DFT results

SevenNet-l3i5 (machine-learned potential) predicts that Na3Ta2SbO9 (space group P-3m1) (remark: doubtful: the cell and its end members may not have kept one structure) has a mixing enthalpy with respect to Pm-3m NaTaO3 and Pm-3m NaSbO3 of -25.93 meV/atom.